{"compound": "β-Si₃N₄(0001) with 6.0 OH and 6.0 NH per nm², after replacing 4.0 OH per nm² by Cl", "system": "cell area 1.50 nm²", "method": "r2SCAN+rVV10", "remark": "the starting surface has a lower form", "valence band edge of the top half of the slab, referenced to the vacuum level [eV]": -6.48, "E_CBM − E_vac for the slab's top half [eV]": -1.16}
{"compound": "hydroxylated α-Al2O3(0001), with 15.3 bridging OH per nm², after replacing 10.2 OH per nm² by F", "system": "1.37 nm² cell", "method": "r2SCAN+rVV10", "valence band edge of the top half of the slab, referenced to the vacuum level [eV]": -8.27, "E_CBM − E_vac for the slab's top half [eV]": -0.86}
{"compound": "AlN(10-10), with one F on each top Al and one H on each top N, after adsorbing 2.2 HF per nm²", "system": "0.93 nm² cell", "method": "HSE06//r2SCAN+rVV10", "remark": "a rebuilt layer, which a real surface needn't reach", "valence band edge of the top half of the slab, referenced to the vacuum level [eV]": -7.03, "E_CBM − E_vac for the slab's top half [eV]": -1.82}
{"compound": "rearranged variant of OH/a-SiO₂ after 0.7 Cl-for-OH substitutions per nm²", "system": "cell area 1.45 nm²", "method": "r2SCAN+rVV10", "remark": "one patch of a glass that a learned potential made", "valence band edge of the top half of the slab, referenced to the vacuum level [eV]": -8.09, "E_CBM − E_vac for the slab's top half [eV]": -1.70}